{"compound": "4H-silicon carbide", "system": "Mo interstitial defect, 4H polytype, charge +2, spin 1, about Cs symmetry, nucleus: Si with 4 C at 1.88 to 1.89 Å, 3.66 Å from the atom with the most spin, mean of 2 alike", "method": "DD-PBE0 on HSE06 geometries", "remark": "the ground state is unsure", "local spin population from Voronoi analysis [electrons]": 0.007}
{"compound": "baddeleyite-type hafnia", "system": "Cu interstitial defect neighboring substitutional In on the Hf site, charge -1, spin 1/2, about C1 symmetry, nucleus: Hf with 7 O at 2.08 to 2.30 Å and 1 Cu at 2.58 Å, 2.58 Å from the atom with the most spin", "method": "r²SCAN on HSE06 geometries", "remark": "this charge is never the stable one", "local spin population from Voronoi analysis [electrons]": 0.160}